DFT results

| Formula | Space group | Case | Functional | Remark | Result |
|---|---|---|---|---|---|
| MgNH | P6/m | point defect V_N, crystallographic position 6j, x/a = 0.14, y/b = 0.63, z/c = 0 | DD-RSH-CAM | further charges may be stable | ε(+1/0) − E_v 5.14 eV; E_c − ε(+1/0) 0.12 eV |
| orthorhombic SrSnO3 | Pnma | interstitial Sn | r2SCAN with HSE06 band edges | further charges may be stable | ε(+4/+2) − E_v 2.20 eV; E_c − ε(+4/+2) 1.34 eV; ε(+2/+1) − E_v 3.46 eV; E_c − ε(+2/+1) 0.08 eV; ε(+1/0) − E_v 3.51 eV; E_c − ε(+1/0) 0.02 eV |